Sr2Ag6In in P-3m1 by DFT-r2SCAN -> bulk elastic modulus 58 GPa
LiZr₂As₃O₁₂ in R-3c by DFT-r2SCAN -> bulk elastic modulus 72 GPa
Zn₃Ti₃Hf₂ in Pmmm by DFT-r2SCAN -> bulk elastic modulus 106 GPa
CoWP in Pnma by DFT-r2SCAN -> bulk elastic modulus 290 GPa
RuMg₂Ge in P6₃/mmc by DFT-r2SCAN -> bulk elastic modulus 97 GPa
NiSr₄Sb₃O₁₂ in Im-3m by r²SCAN+U -> bulk elastic modulus 148 GPa
Al₂CuPdIr₂Ti₂ in P-4m2 by DFT-r2SCAN -> bulk elastic modulus 202 GPa
ZrCu4Zn in F-43m by DFT-r2SCAN -> bulk elastic modulus 148 GPa
ZnNi2SbO6 in R3 by r²SCAN+U -> bulk elastic modulus 181 GPa
AlFe₄Nb in F-43m by DFT-r2SCAN -> bulk elastic modulus 153 GPa
RhNbTa₄ in Cmmm by DFT-r2SCAN -> bulk elastic modulus 220 GPa
Mo₅Ta₂Ti in I4/mmm by DFT-r2SCAN -> bulk elastic modulus 236 GPa